First-principles data

1. Al2CoCrPt2Ti2 (space group P-4m2): PBEsol magnetization M 0.1 μB per atom
2. CdNb2O6 (space group C2/m), (001) biaxial strain, ε = -3.6%: LDA calculated Eg^dir 3.149 eV
3. RuAuF6 (space group R-3m): PBEsol min. optical phonon freq. at Γ (imag. as negative) -46.49 1/cm
4. CoGa3Ge2Sc3 (space group P-62m), under uniaxial strain of +1.5% in the [1-100] direction: AM05 DOS within ~0.2 eV of EF 0.330 states/eV per atom
5. C5H8F4N2O (space group C2/c): r2SCAN+rVV10 heat of formation -0.3 eV/atom
6. C3Hf2Nb2 (space group C2/m): PET-MAD-S 1.6 (machine-learned potential) (remark: without LO-TO splitting) highest-frequency Γ mode without LO–TO splitting 650 1/cm
7. Ag5Lu4Zr (space group P4/mmm), shear strain of +3.6% between the [001] and [110] directions: SevenNet-0 (machine-learned potential) E(ε) − E(0) 2.096 meV atom⁻¹, shear stress 0.831 GPa
8. Fe2Ga2O5 (space group P-3m1), spins ferromagnetic: HSE06 magnetization M 0.9 μB per atom
9. Ag3TlZrS4 (space group P-43m), -0.5% biaxial strain in the (001) plane: LAK (remark: doubtful) me* 0.70 m_e
10. Cu3Mg2Si4Sr2Zn (space group Cm): HSE06 heat of formation -0.3 eV/atom
11. Cd3S2Te (space group Cm), +3% biaxial strain in the (001) plane: r2SCAN harmonic average of the effective mass of holes over crystal directions 0.321 m_e, E(ε) − E(0) 12.78 meV atom⁻¹, average in-plane stress (tensile positive) 2.490 GPa
12. HfMnRhRu (space group P-42m): PET-OMat-S (machine-learned potential) volume per atom 16 Å3/atom